First-principles data

| formula | space group | system | functional | remark | substitution energy E_sub [eV] |
|---|---|---|---|---|---|
| Sc2CuSe | P21/m | Te-for-Se substitution (Te_Se), 1 in 8 | DFT (PBEsol) | doubtful: it relaxed to a cell whose proportions differ from the given one's by over 8% | 1.4 |
| BaIrO3 | C2/c | Bi-for-Ba substitution (Bi_Ba) (10-fold site), 1 in 6 | HSE06 hybrid DFT | - | 4.1 |
| TiMo3Se7Te | P1 | S-for-Se substitution (S_Se) (site 3 of 7), 1 in 14 | PET-MAD-S 1.6 (machine-learned potential) | doubtful: it includes the strain energy of another functional's geometry | -0.3 |
| L12 NbIr3 | - | Ta-for-Ir substitution (Ta_Ir), 1 in 24 | DFT (PBEsol) | - | 0.6 |